Simulation summary

DFT-r2SCAN run on NaEuAg2Cu2Ge4 (space group C222) (remark: doubtful) finished: spin polarisation of the electronic states near the Fermi level = 31.47 %
rev-vdW-DF2 run on Mn6NiBi2 (space group P-62m), biaxially strained by -2% in the (10-10) plane (remark: doubtful) finished: spin polarisation of the electronic states near the Fermi level = 26.12 %
DFT-PBEsol run on Y2Ni3MnGe4 (space group P-4m2) (remark: doubtful) finished: spin polarisation of the electronic states near the Fermi level = 15.61 %
DFT-PBEsol run on Mn5Co6Zn (space group Cmmm) finished: spin polarisation of the electronic states near the Fermi level = 63.90 %, maximum spin magnetic moment on a single atom = 2.744 Bohr magnetons
DFT-r2SCAN run on Mo3Co3Ru2 (space group Pmm2) finished: spin polarisation of the electronic states near the Fermi level = -33.86 %, maximum spin magnetic moment on a single atom = 2.046 Bohr magnetons
DFT-PBEsol run on MnCr6Al6 (space group Immm) (remark: doubtful) finished: spin polarisation of the electronic states near the Fermi level = 7.98 %
DFT-r2SCAN run on Fe5CoAl2 (space group Pbam), lattice fixed to that of Fe5CoGa2 finished: spin polarisation of the electronic states near the Fermi level = -40.65 %, maximum spin magnetic moment on a single atom = 2.677 Bohr magnetons
DFT-r2SCAN run on Tm2PdPtP2 (space group P-4m2) finished: spin polarisation of the electronic states near the Fermi level = -83.89 %, maximum spin magnetic moment on a single atom = 1.804 Bohr magnetons
DFT (LDA) run on CoPt7 (space group Fm-3m), biaxially strained by -1% in the (001) plane finished: spin polarisation of the electronic states near the Fermi level = -31.75 %, maximum spin magnetic moment on a single atom = 2.025 Bohr magnetons, Ku = 0.136 MJ/m³, atomic orbital magnetic moment (most magnetic element) = 0.004 Bohr magnetons, elastic strain energy = 3.263 meV per atom, avg. in-plane stress (+ = tension) = -3.772 GPa
DFT-r2SCAN run on NaCrF6 (space group Fm-3m), on the lattice of NaMoF6 finished: spin polarisation of the electronic states near the Fermi level = 100 %, maximum spin magnetic moment on a single atom = 1.142 Bohr magnetons
OFR2 run on RbTiBr3 (space group P63/mmc), -0.8% biaxial strain in the (11-20) plane (remark: doubtful) finished: spin polarisation of the electronic states near the Fermi level = 79.31 %
r2SCAN+D3(BJ) run on C2CuN2Se2 (space group C2/m), at 1 gigapascals finished: spin polarisation of the electronic states near the Fermi level = -10.35 %
DFT-r2SCAN run on Co2Pt2Ni3Al7 (space group P4/mmm), biaxially strained by +2% in the (001) plane finished: spin polarisation of the electronic states near the Fermi level = 4.61 %, maximum spin magnetic moment on a single atom = 0.786 Bohr magnetons
DFT-r2SCAN run on Fe3Pt2Pd5 (space group P4/mmm), lattice fixed to that of Fe3Pt2Ni5 finished: spin polarisation of the electronic states near the Fermi level = -37.38 %, maximum spin magnetic moment on a single atom = 3.045 Bohr magnetons
DFT-PBEsol run on Fe9Ge (space group C2/m), uniaxially strained by +2.4% along [001] finished: spin polarisation of the electronic states near the Fermi level = -6.87 %, maximum spin magnetic moment on a single atom = 2.424 Bohr magnetons, elastic strain energy = 6.259 meV per atom, uniaxial stress σ (positive in tension) = 7.036 GPa
DFT-PBEsol run on Rb2VBr5 (space group I4mm), -2.4% strain along [001], no Poisson relaxation finished: spin polarisation of the electronic states near the Fermi level = 100 %, maximum spin magnetic moment on a single atom = 1.863 Bohr magnetons, elastic strain energy = 1.092 meV per atom, uniaxial stress σ (positive in tension) = -0.399 GPa
DFT-r2SCAN run on GdAu6Si2 (space group P4/mmm) finished: spin polarisation of the electronic states near the Fermi level = 0.79 %, maximum spin magnetic moment on a single atom = 6.806 Bohr magnetons
DFT-PBEsol run on Hf2Mn3Fe (space group R-3m), biaxially strained by +1.5% in the (10-10) plane finished: spin polarisation of the electronic states near the Fermi level = 5.71 %, maximum spin magnetic moment on a single atom = 1.538 Bohr magnetons, elastic strain energy = 5.666 meV per atom, avg. in-plane stress (+ = tension) = 4.297 GPa
MS0 run on Cs2NaVI6 (space group P-3m1), shear strain of +1.5% between the [1-100] and [0001] directions finished: spin polarisation of the electronic states near the Fermi level = 99.97 %, maximum spin magnetic moment on a single atom = 2.016 Bohr magnetons
DFT-r2SCAN run on Mn2NiMoO6 (space group R3), at 4 GPa (remark: doubtful: the average over energy may be far from the value at the Fermi level itself, and can even change the other way) finished: spin polarisation of the electronic states near the Fermi level = -94.77 %
DFT-PBEsol run on NbCu7 (space group Fm-3m) finished: spin polarisation of the electronic states near the Fermi level = 21.60 %
LAK run on TiAg2Al (space group P4/mmm) (remark: doubtful) finished: spin polarisation of the electronic states near the Fermi level = 8.97 %
DFT-r2SCAN run on CoPtO4 (space group I41md), FM state finished: spin polarisation of the electronic states near the Fermi level = -12.64 %, maximum spin magnetic moment on a single atom = 1.583 Bohr magnetons
DFT (LDA) run on Sc3CoPt2 (space group P4/mmm), biaxially strained by -1.5% in the (001) plane (remark: doubtful) finished: spin polarisation of the electronic states near the Fermi level = -0.12 %, maximum spin magnetic moment on a single atom = 0.179 Bohr magnetons